First-principles data

crystal & space group & system & theory & result \\
\hline
CaMg$_{2}$Sb$_{2}$ & P-3m1 & - & r2SCAN meta-GGA & hole mass (harmonic mean over directions) 0.254 m_e \\
rock-salt KH & - & on the lattice of RbH & rSCAN & computed band gap 3.74 eV \\